First-principles data

Ge2IrPt3Si2 (space group Pm) by revTPSS => calculated electronic band gap 0.00 eV
BaO2Sr (space group R-3m), biaxially strained by -3% in the (0001) plane by PBEsol+D3(BJ) => calculated electronic band gap 2.29 eV
ScGaN2 (space group P3m1) by GW (G0W0@PBE) => calculated electronic band gap 2.89 eV
B2 ClNa by DFT-PBE => calculated electronic band gap 3.97 eV [experiment: ClNa (Fm-3m): band gap 8.6 eV (298 K)]